Calculated properties

Task: estimate the r²SCAN result for cubic LiAg₂AlF₆ (Fm3̄m).
Answer: average volume per atom 11.1 A^3/atom

Task: estimate the r²SCAN result for TlMnSe2 (P63/mmc).
Answer: average volume per atom 23.9 A^3/atom

Q: What does r²SCAN give for Y3UN4 (I4/mmm)?
A: The average volume per atom is 14.7 A^3/atom.

Q: What does r2SCAN+rVV10 give for tetragonal ThSbTe (P4/nmm)?
A: The average volume per atom is 29.8 A^3/atom.